Simulation summary

Calculations on a surface Ru atom (bonded to 6 Al and 4 Ru, and to Cl of the adsorbate; level with the adsorbate-free surface's top heavy atom; one of 2 alike) beside reacted HfCl4 (split into Cl3Hf (on Al and Ru) and Cl (on Al and Ru)) on clean RuAl(110) (coverage 1.00 × 10¹⁴ cm⁻²) with r2SCAN ΔSCF on r2SCAN+rVV10 geometries (remark: its lab check passed, but had no case like this; its calibration, in a metal, may not carry over; other products may be lower) yield a Ru 3d5/2 core-level binding energy relative to E_F (calibrated against one experimental peak) of 278.63 eV.

Calculations on a Ru atom (bonded to 10 C) of intact adsorbed (benzene)(1,3-cyclohexadiene)ruthenium on Ru(0001)-p(2×2)-O (θ = 1/4, hcp sites) (coverage 0.99 × 10¹⁴ cm⁻²) with r2SCAN ΔSCF on r2SCAN+rVV10 geometries (remark: its lab check passed, but had no case like this; less sure for a transition metal in a compound) yield a Ru 3d5/2 core-level binding energy relative to E_F (calibrated against one experimental peak) of 279.95 eV, a ΔBE(Ru 3d5/2) vs. the substrate peak of -0.04 eV, a Ru 3d5/2 core-level shift excluding final-state screening, relative to the same line of the substrate of -1.17 eV and a relaxation contribution to the Ru 3d5/2 chemical shift with respect to the substrate peak of 1.13 eV.

Calculations on a Ru atom (in a molecule with no bond to the surface; bonded to 10 C) of intact adsorbed (benzene)(1,3-cyclohexadiene)ruthenium on a-SiO2 with OH coverage of 4.1 nm⁻² (coverage 0.69 × 10¹⁴ cm⁻²) with PBEsol ΔSCF on r2SCAN+rVV10 geometries (remark: its lab check passed, but had no case like this; one small patch, and a learned potential made the glass; the surface is metastable, as it has a lower form; its calibration, in a metal, may not carry over; less sure for a transition metal in a compound) yield an E_B(Ru 3d5/2) (adsorbate-free surface E_vac = 0, calibrated to one experimental line) of 285.50 eV.

Calculations on a Ru atom (in C7H10Ru; bonded to H and 5 C, and to 2 Si of the surface) of the adsorbed product of the step Si-H* + Ru(EtCp)(dmpd) → Si-Ru(EtCp)* + Hdmpd (dmpd = 2,4-dimethylpentadienyl) on H-terminated Si(100)-(2×1) (one H per dimer atom) (coverage 0.85 × 10¹⁴ cm⁻²) with HSE06 ΔSCF on r2SCAN+rVV10 geometries (remark: its lab check passed, but had no case like this; its calibration, in a metal, may not carry over; the product may have lower forms; less sure, as electrons probably drifted into a level that the hole pulls down; less sure for a transition metal in a compound) yield an E_B(Ru 3d5/2) (adsorbate-free surface E_vac = 0, calibrated to one experimental line) of 284.67 eV.

Calculations on a Ru atom (bonded to 8 C) of gaseous dicarbonyl(cyclopentadienyl)(ethyl)ruthenium (RuCpEt(CO)2) (isolated molecule) with RPBE ΔSCF on r2SCAN+rVV10 geometries (remark: its lab check passed, but lacked some of these elements; its calibration, in a metal, may not carry over; less sure for a transition metal in a compound) yield a Ru 3d5/2 CEBE (vs. vacuum, calibrated to one measured line) of 287.07 eV.

Calculations on a Ru atom (bonded to 6 C, and to 2 O and Mo of the surface) of intact adsorbed (benzene)(1,3-cyclohexadiene)ruthenium on Mo(110), with half a layer of O in threefold hollows (2×1) (coverage 0.89 per nm²) with RPBE ΔSCF on r2SCAN+rVV10 geometries (remark: its lab check passed, but had no case like this; partly dissociated, with a bond stretched by over 18%; its calibration, in a metal, may not carry over; at best metastable, as a reacted form is lower; less sure for a transition metal in a compound) yield a Ru 3d5/2 core-level binding energy relative to E_F (calibrated against one experimental peak) of 279.83 eV.

Calculations on a Ru atom (bonded to 4 O) of intact adsorbed RuO4 on (111) face of TiN with a full O adlayer, one-third H-capped, occupying the positions of the missing next N layer (coverage 1.08 × 10¹⁴ cm⁻²) with r2SCAN ΔSCF on r2SCAN+rVV10 geometries (remark: its lab check passed, but had no case like this; an idealized termination; partly dissociated, with a bond stretched by over 18%; its calibration, in a metal, may not carry over; a bond of the surface opens; less sure for a transition metal in a compound) yield a Ru 3d5/2 core-level binding energy relative to E_F (calibrated against one experimental peak) of 281.82 eV.